First-principles data

* cubic LiPtSb(110) [F-43m, No. 216]: RPBE E_ads(H) from RPBE 0.00 eV, ΔE_CO* (RPBE) -0.92 eV, difference in adsorption energy (H minus CO) calculated with the RPBE functional 0.93 eV